Task: estimate the HISS result for an intermetallic Sc4TiIn5(110) slab (space group P4/mmm, no. 123) (slab thickness = 4.4 Å).
Answer: vacuum work function 3.72 eV

Task: estimate the HSE06 result for a (11-20) slab of mercury zinc telluride (Hg2Zn3Te5) (space group R3m, no. 160) (slab thickness = 4.4 Å).
Answer: calculated direct gap Eg,dir 2.584 eV

Task: estimate the MS-PBEl result for the point defect Ni(Co) in intermetallic RuCo2PtAl4 (space group C2/m, no. 12) (substituted fraction x = 1/8) (remark: doubtful: it includes the strain energy of another functional's geometry).
Answer: substitution energy -0.02 eV

Q: What does HSE06 give for the neutral point defect V(Mo) in tantalum molybdenum silicide (TaMo2Si6) (space group C222, no. 21) (36-atom supercell, elemental reference states) (remark: doubtful: it includes the strain energy of another functional's geometry)?
A: The formation energy E_f is 3.54 eV.

Task: estimate the HSE06 result for the neutral point defect V(Sb) (site 2 of 4) in indium gallium antimonide (In3Ga4Sb7) (space group I-4m2, no. 119) (28-atom supercell, elemental reference states) (remark: doubtful: it includes the strain energy of another functional's geometry).
Answer: formation energy E_f 2.67 eV

Task: estimate the PBEsol result for an intermetallic Co2NiAl3(101) slab (space group P4/mmm, no. 123) (slab thickness = 10.7 Å).
Answer: average DOS within approximately ±0.2 eV of the Fermi level 0.752 states/eV per atom

Q: What does HSE06 give for Hg substituting for Zn (site 2 of 2) in La4Zn3Si5 (space group P-6m2) (1 in 9)?
A: The average DOS within approximately ±0.4 eV of the Fermi level is 0.374 states/eV per atom.

Q: What does mBEEF give for Sc4SbTe3 (space group Cmmm)?
A: The average DOS within approximately ±0.4 eV of the Fermi level is 0.679 states/eV per atom.

Q: What does HSE06+D3(BJ) give for a 2D slab of TaSeTe (space group P3m1, no. 156) (1 monolayer)?
A: The calculated band gap is 0.00 eV.

Q: What does HSE06 give for the (10-10) surface of PdAuIn2 (space group P-3m1) (7.3 Å film)?
A: The vacuum work function is 3.83 eV.

Task: estimate the HSE06+D3(BJ) result for the point defect F(O) (site 8 of 8) in magnesium tin zinc oxide (MgSn3Zn4O8) (space group Pm, no. 6) (substituted fraction x = 1/16).
Answer: calculated largest gap near EF 1.402 eV, calculated occupied-unoccupied gap 0.070 eV, total spin moment ms of the cell 1 Bohr magnetons and max. atomic spin moment ms 0.082 Bohr magnetons

Q: What does vdW-DF-cx give for a 2D slab of MgCaP2Se6 (space group R3, no. 146) (4 monolayers)?
A: The CBM depth below vacuum is 3.84 eV.

Q: What does PET-OMat-S (machine-learned potential) give for an intermetallic Hf2TiNi(110) slab (space group P4/mmm, no. 123) (slab thickness = 8.8 Å)?
A: The γ_surf is 1.43 J/m².

Q: What does r²SCAN give for a neutral In vacancy (4-fold site) in CuBiIn4Se8 (space group R3m) (28-atom cell, from the pure elements)?
A: The formation energy E_f is 2.92 eV.

Task: estimate the r²SCAN result for the point defect Cd(Au) in zirconium gold germanide (ZrAuGe2) (space group C2/m, no. 12) (substituted fraction x = 1/8).
Answer: substitution energy -0.05 eV

Q: What does r²SCAN give for a neutral Al vacancy (site 4 of 5) in Ti3CoAl8 (space group P2/m) (24-atom cell)?
A: The average DOS within approximately ±0.4 eV of the Fermi level is 0.559 states/eV per atom.

Task: estimate the HSE06 result for a (10-10) slab of zirconium molybdenum boride (Zr2MoB6) (space group P6/mmm, no. 191) (slab thickness = 18.6 Å).
Answer: average DOS within approximately ±0.2 eV of the Fermi level 0.237 states/eV per atom

Task: estimate the MS-PBEl result for intermetallic Ni3AuInBi (space group P3m1, no. 156).
Answer: average DOS within approximately ±0.2 eV of the Fermi level 0.455 states/eV per atom

Task: estimate the HISS result for a (010) slab of zirconium titanium germanide (Zr2Ti3Ge4) (space group P21/c, no. 14) (slab thickness = 10.3 Å).
Answer: vacuum work function 3.23 eV

Q: What does HSE06 give for vanadium germanide (V10Ge7) (space group P-31m, no. 162)?
A: The average DOS within approximately ±0.4 eV of the Fermi level is 0.504 states/eV per atom.

Task: estimate the r²SCAN result for scandium aluminum germanide (ScAlGe) (space group P4/nmm, no. 129).
Answer: heat of formation -0.56 eV atom⁻¹

Q: What does rVV10 give for the point defect Ti(Bi) (site 2 of 3) in bismuth indium selenide (Bi3InSe6) (space group Cm, no. 8) (substituted fraction x = 1/9) (remark: doubtful: the moment doesn't fit the electron count, so bands are partly filled on this k-mesh)?
A: The total spin moment ms of the cell is 0.778 Bohr magnetons and the max. atomic spin moment ms is 0.680 Bohr magnetons.

Task: estimate the r²SCAN result for La3Cu4SbO4S2Se2 (space group I4mm, no. 107).
Answer: directional harmonic mean hole mass ⟨1/mh*⟩⁻¹ 1.207 m_0 and mixing energy relative to Cu2Sb2O2SSe and Cu2La2O2SSe in the P4mm structure -29.89 meV per atom

Q: What does PBEsol give for Ti substituting for V in V4W5 (space group I4/mmm) (25% Ti)?
A: The average DOS within approximately ±0.4 eV of the Fermi level is 0.898 states/eV per atom.